DFT results

1. rhombohedral CuI (No. 166): DFT-r2SCAN hole effective mass in the heaviest direction 2.42 m0, energy separation between the highest and second-highest valence bands at the VBM k-point 0.00 eV, closest approach in energy of the next band to the lowest conduction band in the vicinity of the CBM 1.38 eV, smallest energy separation to the next band among states near the valence band maximum 0.00 eV, r2SCAN-calculated average conduction-band effective mass parallel to the layers 0.30 m0; vs experiment: CuI (F-43m): hole mass = 1.4 m_e (from emission band temperature shift, exciton-electron collision emission)